Simulation summary

| compound | space group | functional | calculated band gap [eV] |
|---|---|---|---|
| HgSc2Se4 | P-3m1, no. 164 | HSE | 1.23 |